When Ca2Pt3Sn5 (Pnma) is calculated with r2SCAN, the compression modulus is 92 GPa.

We ran r2SCAN on NiRh2 intermetallic (I4/mmm) and found that its compression modulus is 204 GPa.

We ran r2SCAN on the zirconium ruthenium telluride ZrRuTe (F-43m) and found that its compression modulus is 151 GPa.

When ordered Nb2In0.5Al0.5C (P-6m2) is calculated with r2SCAN, the compression modulus is 176 GPa.